DFT results

r2SCAN meta-GGA run on cubic perovskite lanthanum chromite (remark: not the ground state) finished: maximum site-projected spin moment = 2.734 μ_B [measured: LaCrO3 (orthorhombic perovskite, Pnma): ordered moment = 2.5 μB (for Cr, neutron diffraction)]
PET-OMAD-S+D3(BJ) (machine-learned potential) run on Ba2ZrTiO6 [Pmm2], at 6 GPa finished: V/N = 13 A^3/atom
r2SCAN meta-GGA run on trigonal Mg2ZnO3 [No. 164], -2.4% uniaxial strain along [0001] finished: frequency of the lowest Γ-point optical mode (negative values denote imaginary frequencies) = 152.6 cm-1, one-third of the trace of the high-frequency dielectric tensor = 3.445, n_∞ (orientational average) = 1.856, n_e − n_o = -0.035
GGA-PBEsol run on LiCoOS [R3m], at 8 GPa finished: cell parameter a = 3.014 Å, c = 15.48 Å, crystal density = 4.661 g/cc, ⟨d_NN⟩ = 2.007 Å, average nearest-neighbor distance at the 6-coordinate Co site = 2.080 Å
HSE06@PBE run on trigonal CaMg2Bi2 [No. 164] finished: computed E_g^dir = 1.134 eV
r²SCAN+rVV10 run on trigonal HfZr2S3Se3 [No. 156] finished: directionally averaged hole effective mass (harmonic mean) = 0.327 m_e
EAM (force field) run on cubic Fe5Co3 [No. 229], -3% biaxial strain in the (111) plane finished: V/N = 11 A^3/atom
GGA-PBEsol run on orthorhombic ordered In0.75Ga0.25P [No. 38] finished: VRH shear modulus G = 35.66 GPa, VRH-averaged elastic modulus E = 91.45 GPa, polycrystalline Poisson's ratio ν (Hill average) = 0.282, H_V (empirical estimate) = 5.384 GPa, longitudinal wave velocity of the polycrystalline aggregate = 5.029 km/s